Q: What does r2SCAN on r2SCAN+rVV10 geometries give for a C atom (bonded to H and 2 C, and to 2 W of the surface; C-C 1.48 to 1.52 Å, C-surface W 2.29 to 2.49 Å) of intact adsorbed RuCp2 on adsorbate-free W(110) (adsorbed at an areal density of 0.88/nm²) (remark: partly dissociated, with a bond stretched by over 18%)?
A: The ground-state q_Bader(C) is -0.38 e, the final-state Bader charge of C, including the core-hole charge is -1.16 e and the Bader electrons gained by the adsorbate upon core-hole creation (overestimates the charge transfer) is 0.80.

Task: estimate the r2SCAN on r2SCAN+rVV10 geometries result for a C atom (in C4H8O; bonded to H, O and C, and to O of the surface) of reacted butanal (inserted into a surface Si-O bond) on amorphous SiO2 with 4.1 F per nm² (coverage 0.69 per nm²) (remark: one small patch, and a learned potential made the glass; the surface is metastable, as it has a lower form; other products may be lower).
Answer: ground-state q_Bader(C) 1.05 e, final-state Bader charge of C, including the core-hole charge -0.01 e and Bader electrons gained by the adsorbate upon core-hole creation (overestimates the charge transfer) 0.61

Q: What does r2SCAN on r2SCAN+rVV10 geometries give for a C atom (in C2H6N; bonded to 3 H and N; one of 2 alike) of the adsorbed product of the step Ta(NMe2)5 → Ta(NMe2)4* + NMe2* on adsorbate-free Mo(110) (adsorbed at an areal density of 0.89/nm²) (remark: the product may have lower forms)?
A: The ground-state q_Bader(C) is 0.37 e, the final-state Bader charge of C, including the core-hole charge is -0.76 e, the Bader electrons gained by the adsorbate upon core-hole creation (overestimates the charge transfer) is 0.62 and the initial-state C 1s CLS range over like atoms (max − min) is 0.28 eV.

Task: estimate the r2SCAN on r2SCAN+rVV10 geometries result for a C atom (in C11H24N3Zr; bonded to 3 H and N; C-N 1.45 Å; one of 2 alike) of reacted ZrCp(NMe2)3 (turned into C11H24N3Zr (with H from the slab, on O)) on dimerized Si(100) (2×1) fully covered by OH/H pairs, one per dimer, with the OH groups in line along one side of the row (adsorbed at an areal density of 0.85/nm²) (remark: other products may be lower).
Answer: ground-state q_Bader(C) 0.35 e, final-state Bader charge of C, including the core-hole charge -0.80 e, Bader electrons gained by the adsorbate upon core-hole creation (overestimates the charge transfer) 0.10 and initial-state C 1s CLS range over like atoms (max − min) 0.20 eV

Q: What does r2SCAN on r2SCAN+rVV10 geometries give for a C atom (bonded to H and 2 C, and to N of the surface) of intact adsorbed RuCp2 on bare β-Si3N4(0001) (coverage 0.67 per nm²) (remark: the surface is metastable, as it has a lower form; partly dissociated, with a bond stretched by over 18%)?
A: The ground-state q_Bader(C) is 0.43 e, the final-state Bader charge of C, including the core-hole charge is -0.72 e and the Bader electrons gained by the adsorbate upon core-hole creation (overestimates the charge transfer) is 0.71.

Task: estimate the r2SCAN on r2SCAN+rVV10 geometries result for a C atom (in C9H17HfN2O3; bonded to H, 2 C and Hf; C-C 1.38 to 1.42 Å, C-Hf 2.52 Å) of the adsorbed product of the step O-Hf(C5H5)(NMe2)2* + O3 → O-Hf(NMe2)2(C5H5O3)* (earlier: HfCp(NMe2)3 binds at O-H and loses NMe2 as HNMe2) on hydroxylated m-HfO₂(1̄11) with terminal and bridging OH coverages of 2.3 and 2.3 nm⁻² (adsorbed at an areal density of 0.76/nm²) (remark: the product may have lower forms).
Answer: ground-state q_Bader(C) -0.28 e, final-state Bader charge of C, including the core-hole charge -1.26 e and Bader electrons gained by the adsorbate upon core-hole creation (overestimates the charge transfer) 0.19

Q: What does r2SCAN on r2SCAN+rVV10 geometries give for a C atom (bonded to 3 H and Pt; one of 3 alike) of intact adsorbed Pt(MeCp)Me3 on bare TiN (100) substrate (adsorbed at an areal density of 0.86/nm²) (remark: partly dissociated, with a bond stretched by over 18%)?
A: The ground-state q_Bader(C) is -0.16 e, the final-state Bader charge of C, including the core-hole charge is -1.04 e, the Bader electrons gained by the adsorbate upon core-hole creation (overestimates the charge transfer) is 0.46 and the initial-state C 1s CLS range over like atoms (max − min) is 0.46 eV.

Task: estimate the r2SCAN meta-GGA result for O-site C in sapphire (aluminium oxide) (charge +2, atom: C with 2 O at 1.54 to 1.60 Å and 3 Al at 2.02 to 2.14 Å, part of the defect).
Answer: C Bader charge q (ground state) -0.53 e

Q: What does r2SCAN on r2SCAN+rVV10 geometries give for a C atom (bonded to 3 H and Hf) of intact adsorbed HfCp2Me2 on O(2×2)/Ru(0001) surface with hcp-site O at 1/4 ML coverage (adsorbed at an areal density of 0.99/nm²) (remark: at best metastable, as a reacted form is lower)?
A: The ground-state q_Bader(C) is -0.44 e.

Q: What does r2SCAN on r2SCAN+rVV10 geometries give for a C atom (bonded to 2 O, and to O of the surface) of intact adsorbed CO2 on clean amorphous InGaZnO₄ surface (adsorbed at an areal density of 0.86/nm²) (remark: one small patch, and a learned potential made the glass; a bond of the surface opens; less sure, as electrons probably drifted into a level that the hole pulls down)?
A: The final-state Bader charge of C, including the core-hole charge is 0.94 e and the Bader electrons gained by the adsorbate upon core-hole creation (overestimates the charge transfer) is 1.00.

Q: What does r2SCAN on r2SCAN+rVV10 geometries give for a C atom (in C9H15Pt; bonded to H, 2 C and Pt; one of 3 alike) of the adsorbed product of the step Pt(MeCp)Me3 → C9H15Pt* + H* (Pt(MeCp)Me3 dissociates at a C-H bond of the ring's methyl) on Ir(111) surface with a 1/4 ML (2×2) oxygen overlayer in fcc hollow sites (adsorbed at an areal density of 0.98/nm²) (remark: the product may have lower forms)?
A: The ground-state q_Bader(C) is -0.21 e, the final-state Bader charge of C, including the core-hole charge is -1.22 e, the Bader electrons gained by the adsorbate upon core-hole creation (overestimates the charge transfer) is 0.68 and the initial-state C 1s CLS range over like atoms (max − min) is 0.16 eV.

Q: What does r2SCAN meta-GGA give for a F interstitial defect paired with a F interstitial defect in 4H-silicon carbide in P6₃mc (4H structure, net charge 0)?
A: The C Bader charge (one atom, 2.8 Å from the defect center) is -2.68 e, the ⟨q_Bader⟩ over 2 C atoms at 3.0 Å from the defect centre is -2.69 e, the ⟨q_Bader⟩ over 2 C atoms at 3.2 Å from the defect centre is -2.71 e, the C Bader charge (one atom, 3.5 Å from the defect center) is -2.70 e and the C Bader charge (one atom, 3.6 Å from the defect center) is -2.70 e.

Q: What does r2SCAN on r2SCAN+rVV10 geometries give for a C atom (bonded to 2 H and 2 C; one of 2 alike) of gaseous (benzene)(1,3-cyclohexadiene)ruthenium (Ru(C6H6)(chd)) (isolated-molecule calculation)?
A: The ground-state q_Bader(C) is 0.10 e and the final-state Bader charge of C, including the core-hole charge is -1.05 e.